compound, system, functional, remark, result
the reaction SiICH3* → CH3* + SiI* on Si-terminated tetragonal MoSi2(112), -, harmonic transition-state theory on r2SCAN+rVV10//rev-vdW-DF2, the same calculation in rev-vdW-DF2 missed its lab check on barriers; the surface itself rearranges, log10(kf/s⁻¹) at 200 °C -0.1; log10(kf/s⁻¹) at 300 °C 2.2; log10(kf/s⁻¹) at 400 °C 3.8; log10 of the backward rate constant in site⁻¹ s⁻¹ at 300 °C and unit coverages 0.1
C2H5(a) → CH3(a) + CH2(a) at the Al-terminated Al3Ti(110) surface, -, r2SCAN+rVV10//rev-vdW-DF2, not checked against measurements, ΔEr (each adsorbed species calculated separately) 0.12 eV
"tetragonal P42/nmc phase of HfO2 with La on 6.25% of the cation sublattice, 1.56% of O sites vacant for charge compensation and a further 1.56% vacant without compensation", "stress-free, Hf30La2O62 SQS supercell, one configuration", DFT (LDA), "not checked against measurements; the tetragonal cell is distorted, and is tetragonal only on average", tr(ε∞)/3 5.35
InGaZnO4 in the amorphous state, "Ga atom (neighbours O at 1.79, 1.86 and 1.93 Å; H at 1.63 Å; nearest metal Ga at 3.28 Å; 1.63 Å from the defect) at an O vacancy holding one H (charge 0; as H on metal; the missing O was bonded to 2 Ga and 1 Zn; nearest metals Zn at 1.8 Å, Ga at 1.9 Å, Ga at 1.9 Å, Zn at 3.2 Å and In at 3.3 Å)", HSE06 on r2SCAN geometries, a learned potential made the glass; it may ionize in a larger cell; this form is never the stable one in HSE06, s-channel spin population in the atom's projector augmented-wave sphere 0.004 electrons; p contribution to the atom's net spin in its projector augmented-wave (PAW) sphere 0.009 electrons; d-projected spin population within the atomic PAW sphere 0.004 electrons
a-Al2O3 (7.2 OH/nm²), "reaction Hf(NO3)4 → Hf(NO3)3* + NO3*, surface cell area 1.11 nm²", rev-vdW-DF2//r2SCAN+rVV10, r2SCAN+rVV10 missed its lab check on barriers; a lower path may exist; one patch of a glass that a learned potential made; other bonds change too; the slab has a lower form, TS energy relative to separated reactants -0.29 eV
H-covered Si(111), "reaction Si3H8(g) + H* → SiH3* + Si2H6(g) (exchange with a surface group; the molecule's Si atom gives one of its own H atoms to the leaving group, and takes the surface's) at a surface Si atom, 1.15 nm² cell", ωB97M-V//r2SCAN+rVV10 with a CCSD(T) cluster correction, not checked against measurements, "adsorption energy prior to reaction, negative for binding -0.39 eV; net reaction energy including product desorption, from separated reactants to separated products -0.30 eV; product-complex energy relative to the separated reactants (products adsorbed, not yet desorbed) -0.63 eV; product desorption energy 0.32 eV"
the gas-phase reaction TaH5 + H2S → TaH4(SH) + H2, -, PBE0-D3(BJ), -, size of the imaginary frequency along the reaction coordinate at the transition state 689 cm⁻¹; RTS(S-H) for bond breaking 1.571 Å; RTS(Ta-H) for bond breaking 1.867 Å; transition-state H-H bond length (bond being formed) 1.131 Å; RTS(Ta-S) for bond formation 2.601 Å
the gas-phase dissociation SbH2(NCO) → SbH2 + NCO, -, PBE0-D3(BJ)//ωB97X-D3(BJ), not checked against measurements, energy required to break the bond at T = 0 K 3.15 eV